Q: What does r²SCAN+U give for CaMo2O4 (Fd-3m)?
A: The elastic shear modulus is 25 GPa and the Young's modulus is 72 GPa.

Task: estimate the DFT-r2SCAN result for Zr9S2 (P21/c).
Answer: magnetization M 0.00 μ_B/atom

Q: What does r²SCAN+U give for ludwigite-type Cu2CoO2(BO3)?
A: The magnetization M is 0.00 μ_B/atom.

Task: estimate the DFT-r2SCAN result for Fe1 Ni2 O4 (Cmmm).
Answer: bulk modulus B 156 GPa

Task: estimate the PBEsol+DMFT at 600 K with no U on the anions, paramagnetic, at long wavelengths result for Fe2 Mn1 O5 (Cc).
Answer: DMFT refractive index n in the long-wavelength limit 2.62

Task: estimate the r²SCAN with the gap of HSE06, with independent particles result for SrLaTiN3 (C2/c).
Answer: thin-film extinction coefficient (k) at λ = 532 nm 0.00 and real part of the film's complex refractive index at 532 nm 2.82

Task: estimate the optB86b-vdW result for In3Te4 (R-3m).
Answer: magnetization M 0.00 μ_B/atom

Task: estimate the DFT-r2SCAN result for B1 Mo1 O3 (R-3c) (temperature: 300, grain: 1000) (remark: without scattering by spins).
Answer: largest eigenvalue of κ_lat (r2SCAN, phonon BTE, T = 300 K) 34.16 W/mK, r2SCAN-BTE orientationally averaged lattice thermal conductivity at 300 K in the isotopically pure limit 35.39 W/mK, κ_lat along the a axis at 300 K from the phonon Boltzmann equation in r2SCAN 34.16 W/mK, lattice thermal conductivity along the b axis at 300 K (BTE, r2SCAN) 34.16 W/mK and lattice thermal conductivity along [001] at 300 K obtained by solving the BTE with r2SCAN force constants 30.60 W/mK

Task: estimate the r²SCAN+U result for Co1 O4 Pb1 Si1 (Cc).
Answer: formation energy -2.11 eV atom⁻¹

Q: What does r²SCAN+rVV10 give for the (101) surface of BaInSbF (P4/nmm)?
A: The work function Φ is 2.58 eV.

Q: What does DFT-HSE06 give for ThRuP8 (P-31c)?
A: The calculated direct gap Eg^dir is 0.95 eV.

Q: What does DFT-HSE06 give for ZnGaAlGeN4 (I-4)?
A: The formation energy is -0.62 eV atom⁻¹.